{"formula": "CrBe₂C₂", "sg": "P6₃/mmc, hexagonal", "case": "non-spin-polarized", "xc": "r²SCAN", "formation energy from the elements [eV atom⁻¹]": -0.05}